Within ωB97M-V//ωB97X-D3(BJ), the gas-phase dissociation SiH2Br → SiH2 + Br (remark: not checked against measurements) is found to have a bond dissociation energy at 0 K of 2.84 eV. the gas-phase dissociation SiCl2(NCMe) → SiCl2 + MeCN (NCMe: acetonitrile) was studied in r²SCAN-D4//ωB97X-D3(BJ) (remark: not checked against measurements), where its bond dissociation energy at 0 K equals 0.51 eV. Within PBE0-D3(BJ)//ωB97X-D3(BJ), the gas-phase dissociation BBr3(NCMe) → BBr2(NCMe) + Br (NCMe: acetonitrile) (remark: not checked against measurements) is found to have a bond dissociation energy at 0 K of 2.80 eV. the gas-phase dissociation VCp2 → VCp + Cp was studied in r²SCAN-D4//ωB97X-D3(BJ) (remark: not checked against measurements), where its bond dissociation energy at 0 K equals 4.98 eV. Within ωB97M-V//ωB97X-D3(BJ), HfF2(NH2) → HfF(NH2) + F (gas phase) (remark: not checked against measurements; the spin-orbit correction may lower a closed shell slightly too much) is found to have a bond dissociation energy at 0 K of 6.64 eV. Within CCSD(T)//ωB97X-D3(BJ), the gas-phase dissociation SiMe3(NC4H8) → SiMe2(NC4H8) + CH3 (ligand: pyrrolidino) (remark: not checked against measurements) is found to have a bond dissociation energy at 0 K of 3.87 eV. the gas-phase dissociation Hf(iPr)(OMe)3 → Hf(iPr)(OMe)2 + OCH3 was studied in r²SCAN-D4//ωB97X-D3(BJ) (remark: not checked against measurements), where its bond dissociation energy at 0 K equals 5.17 eV. the gas-phase dissociation Ge(OH)(dmap) → Ge(dmap) + OH (dmap: 1-dimethylamino-2-propoxo) was studied in ωB97M-V//ωB97X-D3(BJ) (remark: not checked against measurements), where its bond dissociation energy at 0 K equals 4.42 eV. IrF4 → IrF3 + F (gas phase) was studied in B2GP-PLYP-D3(BJ)//ωB97X-D3(BJ) (remark: not checked against measurements), where its bond dissociation energy at 0 K equals 3.80 eV. Within r²SCAN-D4//ωB97X-D3(BJ), the fragmentation of ScBr into scandium and bromine atoms in the vapor phase (remark: not checked against measurements; includes a large, rough spin-orbit shift; a ground state's spin is unsure) is found to have a bond dissociation energy at 0 K of 4.38 eV. Within ωB97M-V//ωB97X-D3(BJ), the gas-phase dissociation ZrCl2(NMe2) → ZrCl2 + NMe2 (remark: not checked against measurements) is found to have a bond dissociation energy at 0 K of 4.09 eV. the gas-phase dissociation GeH2Ph → GeHPh + H was studied in ωB97M-V//ωB97X-D3(BJ) (remark: not checked against measurements), where its bond dissociation energy at 0 K equals 2.23 eV. Within ωB97M-V//ωB97X-D3(BJ), the gas-phase dissociation AsH2Br → AsHBr + H (remark: not checked against measurements) is found to have a bond dissociation energy at 0 K of 2.91 eV. Within PBE0-D3(BJ)//ωB97X-D3(BJ), TiCl3(OCH2CF3) → TiCl2(OCH2CF3) + Cl (gas phase) (remark: not checked against measurements) is found to have a bond dissociation energy at 0 K of 3.89 eV. Within ωB97M-V//ωB97X-D3(BJ), the gas-phase dissociation InH2(OiPr) → InH2 + OiPr (remark: not checked against measurements) is found to have a bond dissociation energy at 0 K of 3.38 eV. the gas-phase dissociation WMe4 → WMe3 + CH3 was studied in B2GP-PLYP-D3(BJ)//ωB97X-D3(BJ) (remark: not checked against measurements), where its bond dissociation energy at 0 K equals 3.00 eV.